Th4GeAsS2 in P2/m; r²SCAN+rVV10; mean Bader basin volume (Th): 23.6 Å³; mean Bader basin volume (Ge): 29.6 Å³; mean Bader basin volume (As): 29.5 Å³; mean Bader basin volume (S): 24.8 Å³